cubic SnIn4NaSb3 (P-43m, cubic), start: r²SCAN by G0W0's levels and their symmetry (from r2SCAN, with HSE06's spin-orbit coupling) → class margin from G₀W₀ quasiparticle energies 0.37 eV, signed inversion gap at the G0W0 level (negative when bands are inverted) -0.37 eV
Fe3Co4In (Im-3m) by r2SCAN meta-GGA → compression modulus 187 GPa
orthorhombic BiHgCs(110) surface (Cmcm, orthorhombic) by r2SCAN meta-GGA → surface energy σ 0.14 J m⁻²
tetragonal In2CdSiAs4 (I-42m, tetragonal) by r2SCAN+rVV10 → mass per unit volume 5.38 g/cc, formation energy ΔEcp relative to the most competing phases 4 meV per atom, E_coh 3.23 eV/atom
hexagonal GaIn2Fe3O9 (P63/mcm, hexagonal) by r2SCAN+U → theoretical Eg (direct) 2.01 eV
orthorhombic TiCaN2 (Pmmn, orthorhombic) by r2SCAN meta-GGA → shear modulus 59 GPa, elastic modulus 153 GPa
orthorhombic BiLi5O (P212121, orthorhombic) by r2SCAN meta-GGA → mass per unit volume 3.96 g/cc, formation energy ΔEcp relative to the most competing phases 27 meV per atom, E_coh 3.04 eV/atom
tetragonal AlPO4 (I41, tetragonal) by r2SCAN meta-GGA → formation energy -2.58 eV/atom [measured: AlPO4 (phase not stated): formation enthalpy = -1733.8 kJ/mol (single crystal, 298 K)]
monoclinic AlFe(102) surface (P21/m, monoclinic) by r2SCAN meta-GGA → work function φ 4.51 eV
CoMoN2 (P63/mmc) by DFT (PBEsol) → shear modulus 186 GPa, elastic modulus 474 GPa
tetragonal GaCu5O4 (P4/mmm, tetragonal) by r2SCAN meta-GGA → net magnetic moment μ 0.00 μ_B/atom
Rb3K(BF4)4 (P-4m2), (112) surface by r2SCAN meta-GGA → surface energy σ 0.18 J m⁻²
ScIrS3 (P-1) by r2SCAN+rVV10 → formation energy -1.29 eV/atom
triclinic NbRuO5 (P-1, triclinic) by r2SCAN+rVV10 → atomic volume 11.3 Å³/atom
KCuMnS2 (I-4m2) by a test of r2SCAN's magnetic order (no splitting calculated) → mean AM spin splitting at the HSE06 level 0.000 eV
monoclinic ZnNiAsBr (P21/m, monoclinic) by r2SCAN+rVV10 → mass per unit volume 6.06 g/cc, formation energy ΔEcp relative to the most competing phases 46 meV per atom, E_coh 3.29 eV/atom, density of states at the Fermi level 0.24 per eV per atom